We ran LDA on Ca-Zr co-doped wurtzite AlN with 16.7% Ca and 16.7% Zr on the cation sites ((0001) film, -2% biaxial strain, one Al32Ca8Zr8N48 SQS, single-domain) (remark: the same calculation in r2SCAN+rVV10 missed its lab check) and found that its d33,f (clamped film, out-of-plane) is 6.21 pm/V.
We ran PBEsol on Gd-doped polar orthorhombic Hf0.5Zr0.5O2 (Pca2₁) with Gd on 12.5% of cation sites and charge-compensating vacancies on 3.12% of O sites ((001) thin film under 0% epitaxial strain, equal biaxial, one Hf14Zr14Gd4O62 SQS supercell, single-domain, Cartesian 1 along the longest lattice vector of the polar cell, 3 along +P with fluorite as the zero of polarization) (remark: not checked against measurements) and found that its d33,f (clamped film, out-of-plane) is -1.92 pm/V.
When wurtzite ZnO with Sr on 25% of the cation sites (stress-free, one quasi-random Zn36Sr12O48 cell, single domain) is calculated with PBEsol (remark: the same calculation in r2SCAN+rVV10 missed its lab check), the effective piezoelectric coefficient d33,f of a clamped film along c is 10.17 pm/V.
We ran PBEsol on polar orthorhombic (Pca21) HfO2 with Al on 6.25% of the cation sites and Ta on 6.25% of the cation sites ((001) film at -2% biaxial strain, one quasi-random Hf28Al2Ta2O64 cell, single domain, axis 1 the long one and 3 along the polarization as counted from fluorite) (remark: not checked against measurements) and found that its d33,f (clamped film, out-of-plane) is -2.00 pm/V.